Computed values

An atomically thin sheet of GeSb2Se4 (-2% in-plane uniaxial strain perpendicular to the shortest lattice vector) was studied in rev-vdW-DF2 (remark: doubtful), where its electron affinity (EA) equals 4.88 eV.

Within DFT-PBE, an atomically thin sheet of ordered GeS0.5Se0.5 is found to have an electron affinity (EA) of 3.35 eV.

A sheet of HSnPO3 (+0.75% uniaxial strain in its plane, at right angles to a shortest lattice vector) was studied in HSE06@PBE, where its electron affinity (EA) equals 1.63 eV.

A sheet of MoS2 was studied in DFT-r2SCAN, where its electron affinity (EA) equals 4.45 eV.

Within DFT-PBE, an atomically thin sheet of BiSbSeTe2 (uniaxial ε = +3% along the shortest lattice translation) is found to have an electron affinity (EA) of 4.59 eV.

An atomically thin sheet of SnSb2Se2Te2 was studied in rSCAN (remark: doubtful), where its electron affinity (EA) equals 4.30 eV.

An atomically thin sheet of BiSbI6 was studied in DFT-PBEsol, where its electron affinity (EA) equals 3.93 eV.

An atomically thin sheet of ordered Sn0.75Ge0.25Se was studied in DFT (LDA) (remark: doubtful), where its electron affinity (EA) equals 3.82 eV.

Within DFT-r2SCAN, an atomically thin sheet of TiSnS4 (biaxial in-plane strain ε = +4.8%) is found to have an electron affinity (EA) of 6.44 eV.

A sheet of GeSe was studied in DFT-r2SCAN, where its electron affinity (EA) equals 3.26 eV.

Within DFT-PBEsol, a sheet of GeTaVS6 (+6% uniaxial strain in its plane, at right angles to a shortest lattice vector) is found to have an electron affinity (EA) of 5.52 eV.

Within rSCAN, an atomically thin sheet of molybdenum dibromide dioxide (biaxial in-plane strain ε = +1%) is found to have an electron affinity (EA) of 5.67 eV.

An atomically thin sheet of Sc2Ge2Se5 (biaxial in-plane strain ε = +1%) was studied in DFT-PBE, where its electron affinity (EA) equals 5.01 eV.

A sheet of Bi2P2SeS3Te2 was studied in DFT-PBEsol (remark: doubtful), where its electron affinity (EA) equals 4.87 eV.

An atomically thin sheet of phosphorus trioxide was studied in DFT-PBEsol, where its electron affinity (EA) equals 2.44 eV.

Within DFT-PBEsol, an atomically thin sheet of InAlO3 (remark: doubtful) is found to have an electron affinity (EA) of 7.24 eV.

An atomically thin sheet of BiSbS3 (cell parameters taken from BiSbSe3) was studied in r²SCAN+SOC (remark: doubtful), where its electron affinity (EA) equals 5.74 eV.

Within PW91, an atomically thin sheet of CdSn3O4 (remark: doubtful) is found to have an electron affinity (EA) of 3.51 eV.

A sheet of GeSb2Te4 was studied in DFT-HSE06 (remark: doubtful), where its electron affinity (EA) equals 4.73 eV.

Within r²SCAN+SOC, a sheet of Cu2SO4 is found to have an electron affinity (EA) of 3.03 eV.

An atomically thin sheet of tin monoxide (in-plane uniaxial ε = +4%, ⊥ shortest lattice translation, other dimensions kept constant) was studied in rSCAN (remark: doubtful: it relaxed to a cell whose proportions differ from the given one's by over 8%), where its electron affinity (EA) equals 2.78 eV.

Within DFT-PBE, an atomically thin sheet of SnPtS4 is found to have an electron affinity (EA) of 4.82 eV.

An atomically thin sheet of ordered Zr0.5Ti0.5SnS4 (biaxial in-plane strain ε = +1.5%) was studied in DFT-PBEsol, where its electron affinity (EA) equals 5.84 eV.

An atomically thin sheet of Sc2SeTe2 (-1.2% in-plane uniaxial strain perpendicular to the shortest lattice vector) was studied in DFT-PBE (remark: doubtful), where its electron affinity (EA) equals 4.70 eV.

Within RPBE, an atomically thin sheet of Sn2SO (biaxial in-plane strain ε = -2%) (remark: doubtful) is found to have an electron affinity (EA) of 3.45 eV.

Within DFT-PBEsol, an atomically thin sheet of arsenic triselenide is found to have an electron affinity (EA) of 4.43 eV.

An atomically thin sheet of ordered In0.75Ga0.25S (biaxial in-plane strain ε = +0.5%) was studied in HSE03 (remark: doubtful), where its electron affinity (EA) equals 4.21 eV.

An atomically thin sheet of gallium selenide was studied in DFT-PBEsol, where its electron affinity (EA) equals 3.90 eV.

An atomically thin sheet of ordered Hf0.5Zr0.5Se2 (biaxial in-plane strain ε = +1%) was studied in HSE06@PBE, where its electron affinity (EA) equals 4.67 eV.

An atomically thin sheet of Sb2Se2Te (+0.75% in-plane uniaxial strain perpendicular to the shortest lattice vector) was studied in r²SCAN+D4, where its electron affinity (EA) equals 4.70 eV.

An atomically thin sheet of CdPb5O6 (+0.5% in-plane uniaxial strain perpendicular to the shortest lattice vector) was studied in revPBE, where its electron affinity (EA) equals 1.81 eV.

Within DFT-PBEsol, a sheet of SnSe (on the lattice of GeSe) is found to have an electron affinity (EA) of 3.21 eV.